gold monosulfide (AuS) [C2/c, no. 15] by r²SCAN => imaginary part of the interband dielectric function at 3 eV 8.4, imaginary part of the interband dielectric function at 5 eV 7.0
Zr2CuGa2 [C2/m] by r²SCAN => ωp 3.22 eV, Fermi-surface rms average of vF 4.20 ×10⁵ m/s, bulk resistivity × electron mean free path 20.5 ×10⁻¹⁶ Ω m², minimum plasma energy ħω_p 2.96 eV, ħω_p (max) 3.67 eV, electrical resistivity times electron mean free path (ρ·λ) for transport along the best axis 15.6 ×10⁻¹⁶ Ω m²
Ta2NbPt [P42/mmc] by r²SCAN => total DOS at the Fermi energy calculated with SOC 1.05 per eV per atom, binding energy per atom relative to free atoms (SOC included) 7.11 eV atom⁻¹
Rh2MgBiO6 [R3, no. 146] by r²SCAN => formation energy from the elements -1.4 eV atom⁻¹